DFT results

Q: What does LDA give for the (100) surface of W2Mo5 in C2/m (14.0 Å film)?
A: The mean density of states in a window of roughly ±0.2 eV centred on EF is 0.744 states/eV per atom.

Task: estimate the PBEsol result for MgNiTe4 in P21/c.
Answer: mean density of states in a window of roughly ±0.4 eV centred on EF 0.511 states/eV per atom

Task: estimate the PET-OMat-S (machine-learned potential) result for a neutral V_As center (site 1 of 5) in Ga₄Al₂As₅Sb in P3m1 (36-atom host supercell, chemical potentials taken from the elemental phases).
Answer: ΔEf 2.97 eV

Task: estimate the PBEsol result for the (100) face of NiPtGeSi in Pmn2₁ (film 5.3 angstroms in thickness).
Answer: mean nearest-neighbour distance 2.328 Å, film thickness (nucleus to nucleus) 3.539 Å and shortest interatomic distance 2.278 Å